Task: estimate the rVV10 result for ReCrS4 in P-6m2.
Answer: formation energy per atom -0.5 eV/atom

Task: estimate the rev-vdW-DF2 result for Bi2FeO6Ru in Pmm2 (remark: doubtful).
Answer: formation energy per atom -1.1 eV/atom

Q: What does LDA give for GeSc2Se2Te2 in R3m?
A: The formation energy per atom is -1.1 eV/atom.

Q: What does PET-OMAD-S (machine-learned potential) give for PbSi3C2Ge2 in P3m1 (remark: doubtful: it includes the strain energy of another functional's geometry)?
A: The formation energy per atom is 0.2 eV/atom.

Task: estimate the PBEsol result for LaORbSe in Pmm2.
Answer: formation energy per atom -2.0 eV/atom

Task: estimate the PBE result for SiGe in P63/mmc.
Answer: formation energy per atom 0.4 eV/atom

Q: What does WC give for InSnSr in Pnma (remark: doubtful: it includes the strain energy of another functional's geometry)?
A: The formation energy per atom is -0.6 eV/atom.

Q: What does PET-OMat-S (machine-learned potential) give for CdPb3Te4 in I4/mmm?
A: The formation energy per atom is -0.4 eV/atom.

Q: What does LDA give for Hf4Co7Ge6 in Im-3m?
A: The formation energy per atom is -0.7 eV/atom.

Task: estimate the PBE+D3(BJ) result for ClNbSb in R3m.
Answer: formation energy per atom -0.5 eV/atom

Task: estimate the TPSS result for CuScSn2O6 in Amm2 (remark: doubtful: it includes the strain energy of another functional's geometry).
Answer: formation energy per atom -1.6 eV/atom

Task: estimate the r2SCAN+rVV10 result for WReS3Te in P3m1 (remark: doubtful: it includes the strain energy of another functional's geometry).
Answer: formation energy per atom -0.4 eV/atom

Q: What does PBE give for I3K4P3 in Cm?
A: The formation energy per atom is -0.8 eV/atom.

Q: What does LDA give for zinc-blende cadmium telluride?
A: The formation energy per atom is -0.4 eV/atom.
In experiments on it, the formation enthalpy is -22.1 kcal/mol (zincblende).

Task: estimate the LDA result for AlBiRh4Zr2 in R-3m (remark: doubtful: it includes the strain energy of another functional's geometry).
Answer: formation energy per atom -0.7 eV/atom

Task: estimate the optB86b-vdW result for Co4Si4VZr in C2/m (remark: doubtful: it includes the strain energy of another functional's geometry).
Answer: formation energy per atom -0.6 eV/atom

Task: estimate the PET-OMat-S (machine-learned potential) result for Fe2MnNi9 in P-3m1.
Answer: formation energy per atom -0.1 eV/atom

Q: What does PBE give for FeNi2Pb2 in Pnma?
A: The formation energy per atom is 0.2 eV/atom.

Q: What does PBEsol give for MgZnO2 in P-6m2?
A: The formation energy per atom is -2.1 eV/atom.

Q: What does PBEsol give for MoSe2SnTe2 in P-6m2 (remark: doubtful: it includes the strain energy of another functional's geometry)?
A: The formation energy per atom is -0.3 eV/atom.

Task: estimate the SevenNet-l3i5 (machine-learned potential) result for Fe2HfW in P4/mmm.
Answer: formation energy per atom -0.1 eV/atom

Q: What does PBE give for Ir2NiSi4V in P4/mmm?
A: The formation energy per atom is -0.3 eV/atom.

Q: What does MACE-MPA-0 (machine-learned potential) give for NbNiSi in F-43m?
A: The formation energy per atom is -0.4 eV/atom.

Q: What does PBE give for ordered Pt2Si0.25Ge0.75 in P-6m2?
A: The formation energy per atom is -0.3 eV/atom.

Task: estimate the PBE result for ordered ZnS0.5Se0.5 in P-4m2.
Answer: formation energy per atom -0.7 eV/atom

Q: What does PBE give for Ni2PtRuSi4 in Pm (remark: doubtful: it includes the strain energy of another functional's geometry)?
A: The formation energy per atom is -0.6 eV/atom.

Q: What does LDA give for BiGe2Sb3Se8 in Pm (remark: doubtful: it includes the strain energy of another functional's geometry)?
A: The formation energy per atom is -0.1 eV/atom.

Q: What does PBEsol give for FeO6RbZr2 in Amm2 (remark: not the ground state)?
A: The formation energy per atom is -2.4 eV/atom.

Task: estimate the SevenNet-l3i5 (machine-learned potential) result for ordered MgCuS1.5Se0.5 in P3m1.
Answer: formation energy per atom -0.7 eV/atom

Q: What does PBE give for strontium zirconate (SrZrO3) in P4/mbm?
A: The formation energy per atom is -3.5 eV/atom.
As measured, SrZrO3 (Pnma) has a formation enthalpy of -1767.3 kJ/mol (298 K).

Task: estimate the revPBE result for CrNb2Si6 in C222.
Answer: formation energy per atom -0.4 eV/atom

Q: What does SevenNet-l3i5 (machine-learned potential) give for Fe3Co5 in Amm2?
A: The formation energy per atom is -0.1 eV/atom.